DFT results

crystal  space group  method  calculated E_g [eV]
ThCuGeN  P4/nmm  r²SCAN  0.00